Computed values

crystal  space group  case  theory  remark  result
SrHf7O15(101) slab  P-1, No. 2  -  DFT-r2SCAN  -  surface formation energy 0.8 J/m²
NiPd15BeBi7  P1  -  DFT-r2SCAN  -  magnetic moment per atom 0.0 μB per atom
Cs2Ag2PdTe3  P21/m, No. 11  -  r2SCAN+rVV10  -  modulus of elasticity in shear 11 GPa; Young's modulus of elasticity 30 GPa
(NH4)3NaSn4F12(01-1) slab  P1, No. 1  -  DFT-r2SCAN  may be polar  surface formation energy 0.3 J/m²
Pt2GeAsS2  P21, No. 4  -  DFT-r2SCAN  -  ΔEf -0.6 eV/atom
CsBI4  F-43m  -  r2SCAN+rVV10  -  average volume per atom 52 A^3/atom
Ba2GaIrO2(001) slab  P4/nmm, No. 129  -  DFT-r2SCAN  -  work function Φ 1.1 eV
Mn3Fe3OsN7  R3, No. 146  non-spin-polarized  DFT-r2SCAN  -  ΔEf 0.0 eV/atom